With ωB97M-V/SMD//B3LYP-D4, we obtain for F⁻-promoted aqueous Si-Si hydrolysis in SiH(SiH3)2-SiH3 (Si cluster model) (associative attack at 1 molar etchant, with 3 more water molecules included explicitly) (remark: this method missed its lab check; the change with temperature is unreliable) a largest free energy barrier at 80 °C measured from the reactants or any preceding minimum of 133.3 kJ mol⁻¹ and a log10 of the Eyring rate constant per bond (s⁻¹) at 80 °C and 1 M etchant of -6.8.
With ωB97M-V/SMD//B3LYP-D4, we obtain for the aqueous cleavage of the Si-N bond of Si(NH2)2(OH)-NHSiH3 (a cluster model of silicon nitride) by HCl (3 further explicit waters, etchant at 1 mol/L, its parts already together, associative path) (remark: this method missed its lab check; the change with temperature is unreliable; probably overstates the barrier, as another protonated group would leave first; ωB97M-V's Si-N barriers are far below those from measured etch rates) a largest free energy barrier at 80 °C measured from the reactants or any preceding minimum of 104.6 kJ mol⁻¹ and a log10 of the Eyring rate constant per bond (s⁻¹) at 80 °C and 1 M preassociated etchant of -2.6.